First-principles data

With r²SCAN, we obtain for a (111)-oriented surface of praseodymium trihydride (PrH<sub>3</sub>) (Fm-3m) (remark: 4f levels left out) an ionization energy of 3.27 eV.
With r2SCAN+rVV10, we obtain for the (0001) Rb<sub>2</sub>HgP surface (P6<sub>3</sub>/mmc) an ionization energy of 2.05 eV.
Calculations on a (001)-oriented surface of tellurium dioxide (TeO<sub>2</sub>) (P2<sub>1</sub>/m) with r2SCAN+D4 yield an ionization energy of 6.83 eV.
Calculations on the (11-20) CaFeSn(PO<sub>4</sub>)<sub>3</sub> surface (R3c) with r2SCAN+U yield an ionization energy of 8.49 eV.
Calculations on the (001) surface of Ag2VCO2F6 (P-1) with r²SCAN yield an ionization energy of 6.23 eV.
Calculations on the (131) YSc<sub>5</sub>N<sub>6</sub> surface (C2/m) with r²SCAN yield an ionization energy of 3.55 eV.
Calculations on a (112)-oriented surface of cesium monosilicide (CsSi) (I4<sub>1</sub>/acd) with r²SCAN yield an ionization energy of 1.91 eV.
Calculations on the (0001) surface of LiBeP (P63/mmc) with r²SCAN yield an ionization energy of 3.34 eV.
Calculations on the (201) Au<sub>2</sub>MoO<sub>6</sub> surface (P4<sub>2</sub>/mnm) with r²SCAN yield an ionization energy of 6.91 eV.
With r²SCAN, we obtain for the (021) surface of Be5SiC2N2 (Pmmn) an ionization energy of 3.82 eV.
With r2SCAN+rVV10, we obtain for the (001) Bi<sub>2</sub>OS<sub>2</sub> surface (P4/nmm) an ionization energy of 5.12 eV.
Calculations on the (010) surface of BeBr2 (Pca21) with r2SCAN+rVV10 yield an ionization energy of 6.93 eV.
Calculations on the (001) CdSnSb<sub>2</sub> surface (P-4m2) with r2SCAN+rVV10 yield an ionization energy of 4.43 eV.
Calculations on the (0001) Sr<sub>2</sub>As<sub>3</sub>O<sub>9</sub>I surface (P-3) with r2SCAN+rVV10 yield an ionization energy of 7.57 eV.
Calculations on the (110) Be<sub>4</sub>Ge<sub>5</sub>As<sub>6</sub>Po surface (F-43m) with r²SCAN yield an ionization energy of 4.91 eV.
Calculations on the (001) stannite copper zinc silicon sulfide surface (I-42m) with r²SCAN yield an ionization energy of 4.91 eV.